Calculated properties

With RPBE on r2SCAN geometries, we obtain for substitutional Zr on the Nb site in amorphous NbN (mean over sites) (remark: not checked against measurements; a learned potential made the glass; sites were chosen for an easy hop of the host's atom) a binding energy to a neighboring Nb vacancy (positive = attractive) of 0.08 eV, a hopping barrier to a neighbouring vacant Nb site of 1.10 eV and an E<sub>a</sub>(vacancy hop) − E<sub>a</sub>(Nb self-hop), from barrier difference minus vacancy binding of -0.42 eV.
With r2SCAN, we obtain for Si on Nb's site in amorphous NbN (mean over sites) (remark: not checked against measurements; a learned potential made the glass; only 2 sites gave a value; sites were chosen for an easy hop of the host's atom) a binding energy to a neighboring Nb vacancy (positive = attractive) of 0.24 eV and an E<sub>a</sub>(vacancy hop) − E<sub>a</sub>(Nb self-hop), from barrier difference minus vacancy binding of -0.22 eV.
Calculations on substitutional Sb on the Nb site in amorphous NbN (mean over sites) with r2SCAN (remark: not checked against measurements; a learned potential made the glass; sites were chosen for an easy hop of the host's atom) yield a binding energy to a neighboring Nb vacancy (positive = attractive) of 0.23 eV.